[mBJ] Li2 O3 Te1 [Cc], -0.5% biaxial strain in the (100) plane: electron effective mass = 1.60 m_e
[mBJ] Ge5 Si1 [Imm2], +1.5% biaxial strain in the (001) plane (remark: doubtful): electron effective mass = 0.15 m_e
[revTPSS] CsCu2Cl3 (cesium copper chloride) [Cmcm]: electron effective mass = 0.42 m_e
[DFT (PBEsol)] 2H-CuGaO2 [P63/mmc], +1.5% biaxial strain in the (0001) plane: electron effective mass = 0.45 m_e